Calculated properties

1. Ti3Si (No. 139): PBEsol lowest zone-centre optic mode frequency (negative when imaginary) 178.8 cm⁻¹, phonon-limited basal-plane resistivity at room temperature 42.64 μΩ·cm, phonon-limited resistivity along the c axis at room temperature 60.22 μΩ·cm, electron-phonon coupling constant λ 0.532, electronic mean free path at room temperature 2.805 nm
2. Cr2Fe (No. 164), external pressure of 2.5 GPa: PBEsol lowest zone-centre optic mode frequency (negative when imaginary) 151.5 cm⁻¹
3. Al4GaNAs4 (I-4): PBEsol lowest zone-centre optic mode frequency (negative when imaginary) 105.2 cm⁻¹
4. Rb2SeBr4 (No. 139), +2% equibiaxial strain in (110), other strain components zero: PBEsol lowest zone-centre optic mode frequency (negative when imaginary) 27.63 cm⁻¹, mean high-frequency relative permittivity 3.324, zero-frequency electronic refractive index (directional average) 1.823
5. Ca2MgSe3 (No. 164): PET-OMAD-S (machine-learned potential) lowest zone-centre optic mode frequency (negative when imaginary) 89.92 cm⁻¹, average lattice thermal conductivity at room temperature 6.401 W m-1 K-1, phonon thermal conductivity κ_ph in the plane normal to c at room temperature 6.134 W m-1 K-1, c-axis component of the lattice thermal conductivity tensor at room temperature 6.935 W m-1 K-1, directionally averaged lattice thermal conductivity at room temperature without isotope scattering 6.671 W m-1 K-1
6. Pt2Cu5Ni (No. 139), biaxially strained by -2% in the (100) plane: PET-OMAD-S (machine-learned potential) lowest zone-centre optic mode frequency (negative when imaginary) 57.41 cm⁻¹
7. MgTa2C (No. 166): PBEsol lowest zone-centre optic mode frequency (negative when imaginary) 127.5 cm⁻¹, phonon-limited basal-plane resistivity at room temperature 40.04 μΩ·cm, phonon-limited resistivity along the c axis at room temperature 32.95 μΩ·cm, electron-phonon coupling constant λ 0.340, electronic mean free path at room temperature 8.594 nm
8. Sr2O5I (No. 5): SevenNet-0 (machine-learned potential) lowest zone-centre optic mode frequency (negative when imaginary) 102.8 cm⁻¹
9. RbTlO (No. 160): r²SCAN+D3(BJ)-ATM lowest zone-centre optic mode frequency (negative when imaginary) 63.67 cm⁻¹, mean high-frequency relative permittivity 5.113, zero-frequency electronic refractive index (directional average) 2.261
10. ordered Si0.5Ge0.125Sn0.375 (No. 25): GFN1-xTB (tight binding) lowest zone-centre optic mode frequency (negative when imaginary) 38.62 cm⁻¹
11. KAuTe (No. 216): r2SCAN lowest zone-centre optic mode frequency (negative when imaginary) -32.32 cm⁻¹
12. YScCu2Ga2 (No. 164), external pressure of 3 GPa: r2SCAN lowest zone-centre optic mode frequency (negative when imaginary) 90.09 cm⁻¹